Calculated properties

dried a-SiO2 slab with a free OH coverage of 1.4 nm⁻² and strained Si exposed at the surface, S atom (bonded to 3 O and C) of intact adsorbed MeSO3H, coverage 0.69 × 10¹⁴ cm⁻²
functional: r2SCAN ΔSCF on r2SCAN+rVV10 geometries
remark: its lab check passed, but had no case like this; one small patch, and a learned potential made the glass; the surface is metastable, as it has a lower form; at best metastable, as a reacted form is lower
sulfur 2p3/2 ionisation energy referred to the adsorbate-free surface's vacuum level after calibration against a single measured line: 175.77 eV

Si(100)-(2×1) with the dangling bond of every dimer atom saturated by one H, S atom (in F4S, which has no bond to the surface; bonded to 4 F) of reacted SF6 (split into F4S (with no bond to the surface) and 2 × F (on Si)), coverage 0.85 × 10¹⁴ cm⁻²
functional: HSE06 ΔSCF on r2SCAN+rVV10 geometries
remark: its lab check passed, but had no case like this; other products may be lower; less sure, as electrons probably drifted into a level that the hole pulls down; a charge-transfer final state, so the main line may lie higher
sulfur 2p3/2 ionisation energy referred to the adsorbate-free surface's vacuum level after calibration against a single measured line: 174.65 eV

OH-terminated m-HfO2(-111) (terminal OH: 2.3 nm⁻², bridging OH: 2.3 nm⁻²), S atom (bonded to 2 H, and to Hf of the surface; donating an H bond to O) of intact adsorbed H2S, coverage 0.76 × 10¹⁴ cm⁻²
functional: HSE06 ΔSCF on r2SCAN+rVV10 geometries
remark: its lab check passed, but had no case like this
sulfur 2p3/2 ionisation energy referred to the adsorbate-free surface's vacuum level after calibration against a single measured line: 168.46 eV

Ru(0001) with a quarter monolayer of atomic oxygen adsorbed at hcp hollows in a (2×2) arrangement, S atom (in C6H5S; bonded to C, and to 2 Ru of the surface) of reacted PhSH (split into C6H5S (on O and Ru) and H (on Ru)), coverage 0.99 × 10¹⁴ cm⁻²
functional: PBEsol ΔSCF on r2SCAN+rVV10 geometries
remark: its lab check passed, but had no case like this; other products may be lower
Fermi-referenced S 2p3/2 XPS binding energy calibrated to a single measured peak: 162.31 eV

Mo(110), with half a layer of O in threefold hollows (2×1), S atom (bonded to H and C, and to 2 Mo of the surface) of intact adsorbed HexSH, coverage 0.89 per nm²
functional: PBEsol ΔSCF on r2SCAN+rVV10 geometries
remark: its lab check passed, but had no case like this; at best metastable, as a reacted form is lower
Fermi-referenced S 2p3/2 XPS binding energy calibrated to a single measured peak: 163.90 eV

clean W(110), S atom (in C4H9S; bonded to C, and to 3 W of the surface) of reacted BuSH (split into C4H9S (on W) and H (on W)), coverage 0.88 × 10¹⁴ cm⁻²
functional: PBEsol ΔSCF on r2SCAN+rVV10 geometries
remark: its lab check passed, but had no case like this; other products may be lower
Fermi-referenced S 2p3/2 XPS binding energy calibrated to a single measured peak: 163.05 eV

NiAl(110) (clean surface), S atom (bonded to 2 H, and to Ni of the surface) of intact adsorbed H2S, coverage 1.08 × 10¹⁴ cm⁻²
functional: r2SCAN ΔSCF on r2SCAN+rVV10 geometries
remark: its lab check passed, but had no case like this
Fermi-referenced S 2p3/2 XPS binding energy calibrated to a single measured peak: 164.01 eV

clean Cu(111), S atom (in F3S, which has no bond to the surface; bonded to 3 F) of reacted SF6 (split into F3S (with no bond to the surface) and 3 × F (on Cu)), coverage 1.14 × 10¹⁴ cm⁻²
functional: RPBE ΔSCF on r2SCAN+rVV10 geometries
remark: its lab check passed, but had no case like this; other products may be lower; a charge-transfer final state, so the main line may lie higher
Fermi-referenced S 2p3/2 XPS binding energy calibrated to a single measured peak: 168.43 eV